compound & case & theory & remark & result \\
\hline
AlMe2Cl adsorbed on Ir(111), with a quarter layer of O in fcc hollows (2×2) & molecular adsorption, coverage 0.98 nm⁻² & rev-vdW-DF2 & at best metastable, as a reacted form is lower in r2SCAN+rVV10 & shortest adsorbate–surface Al–O distance 1.86 Å \\
Al(iPr)3 adsorbed on hydroxylated α-Al2O3(0001), with 15.3 bridging OH per nm² & molecular adsorption, coverage 0.73 nm⁻² & r2SCAN+rVV10 & - & shortest adsorbate–surface Al–O distance 1.96 Å; largest change in d(Al–C) from the free to the adsorbed molecule 0.065 Å; largest C-C bond length change, adsorbed minus free molecule 0.010 Å \\
AlMe2(OiPr) adsorbed on hydroxylated rutile SnO2(110), with 4.7 terminal OH and 4.7 bridging OH per nm² & coverage 0.78 per nm², reacted: AlC5H14O (with H from the surface, on O) & r2SCAN+rVV10 & - & shortest adsorbate–surface Al–O distance 1.82 Å; shortest adsorbate–surface O–H distance 1.06 Å; shortest hydrogen bond (O-H···O), adsorbate H to acceptor 1.40 Å \\
AlCl3/α-cristobalite SiO2(101) with 4.9 OCH3 nm⁻² & 0.61 intact molecules per nm² & r2SCAN+rVV10 & at best metastable, as a reacted form is lower in r2SCAN+rVV10 & shortest adsorbate–surface Al–O distance 1.88 Å; largest change in d(Al–Cl) from the free to the adsorbed molecule 0.053 Å \\
AlEt3 adsorbed on Si(100)-(2×1), with one OH and one H on each dimer, and every OH on the same side of the row & molecular adsorption, coverage 0.85 nm⁻² & r2SCAN+rVV10 & - & shortest adsorbate–surface Al–O distance 1.95 Å; largest change in d(Al–C) from the free to the adsorbed molecule 0.035 Å \\
AlEt3 adsorbed on Mo(110), with half a layer of O in threefold hollows (2×1) & coverage 0.89 per nm², intact & vdW-DF2 & at best metastable, as a reacted form is lower in r2SCAN+rVV10 & shortest adsorbate–surface Al–O distance 1.98 Å \\
AlEt3 adsorbed on Ru(0001), with a quarter layer of O in hcp hollows (2×2) & molecular adsorption, coverage 0.99 nm⁻² & vdW-DF2 & - & shortest adsorbate–surface Al–O distance 1.93 Å \\
bare IrO$_{2}$(110) with adsorbed AlMe2Cl & molecular adsorption, coverage 0.83 nm⁻² & vdW-DF2 & the thin slab distorts; at best metastable, as a reacted form is lower in r2SCAN+rVV10 & shortest adsorbate–surface Al–O distance 1.84 Å \\